First-principles data

Crystal & Space group & Method & Result & expt. \\
\hline
monoclinic AgTi(SO₄)₂ & C2/m & r2SCAN+U & max. atomic-sphere spin moment m_s 0.73 Bohr magnetons & - \\
tetragonal FeRh₃Zn₂ & P4/mmm & r2SCAN & max. atomic-sphere spin moment m_s 3.45 Bohr magnetons & - \\
monoclinic Li₂Mn₃GaO₈ & C2/m & r2SCAN+U & max. atomic-sphere spin moment m_s 3.37 Bohr magnetons & - \\
orthorhombic Mo₃Cr₃B₄ & Amm2 & r2SCAN & max. atomic-sphere spin moment m_s 1.78 Bohr magnetons; E(best non-AM order) − E(best AM order) -6.1 meV per magnetic atom & - \\
monoclinic BaAg(CO₃)₂ & C2/c & r2SCAN & max. atomic-sphere spin moment m_s 0.38 Bohr magnetons & - \\
orthorhombic FeWO₃F₂ & Cmcm & r2SCAN+U & max. atomic-sphere spin moment m_s 3.40 Bohr magnetons; E(best non-AM order) − E(best AM order) -1.7 meV per magnetic atom & - \\
monoclinic HgMn(SeO₄)₂ & C2/m & r2SCAN+U & max. atomic-sphere spin moment m_s 4.19 Bohr magnetons & - \\
tetragonal Ru₂TaSn & I4/mmm & r2SCAN & max. atomic-sphere spin moment m_s 0.57 Bohr magnetons & - \\
tetragonal CrF₃ & P4/mbm & r2SCAN+U & max. atomic-sphere spin moment m_s 2.39 Bohr magnetons; E(best non-AM order) − E(best AM order) -19 meV per magnetic atom & CrF3 (rhombohedral VF3 type, R-3c): ordered moment = 3 μB (for Cr, neutron diffraction) \\
EuPtGa & Pnma & r2SCAN & max. atomic-sphere spin moment m_s 6.71 Bohr magnetons; E(best non-AM order) − E(best AM order) -9.5 meV per magnetic atom & - \\
monoclinic Fr₂MnVS₄ & C2/c & r2SCAN+rVV10 & max. atomic-sphere spin moment m_s 3.86 Bohr magnetons & - \\
Cr3Ge & Pm-3n & r2SCAN & max. atomic-sphere spin moment m_s 2.05 Bohr magnetons & - \\
tetragonal Ti₁₀CoSb₅ & I422 & r2SCAN & max. atomic-sphere spin moment m_s 1.52 Bohr magnetons & - \\
Rb2ZnPd3F12 & C2/m & r2SCAN & max. atomic-sphere spin moment m_s 0.96 Bohr magnetons & - \\
V2CoPt3 & Cmmm & r2SCAN & max. atomic-sphere spin moment m_s 1.87 Bohr magnetons & - \\
orthorhombic Cs₂RhOCl₅ & Cmcm & r2SCAN+rVV10 & max. atomic-sphere spin moment m_s 0.88 Bohr magnetons & - \\